Calculations on ordered Sr1.5Ca0.5MnO4 (space group P4mm) with r2SCAN+U yield an in-plane (ab) hole effective mass of 3.3 m₀ and a mh* (∥ c) of 1.2 m₀.